First-principles data

wurtzite AlN with Zr on 12.5% of the cation sites and compensating vacancies on 4.17% of the cation sites (stress-free, one quasi-random Al40Zr6N48 cell, single domain) was studied in LDA (remark: the same calculation in r2SCAN+rVV10 missed its lab check), where its d33 equals 14.3 pm/V, its d31 equals -4.8 pm/V, its d15 equals -2.9 pm/V and its thin-film piezoelectric coefficient d33,f along c, substrate-clamped equals 9.88 pm/V.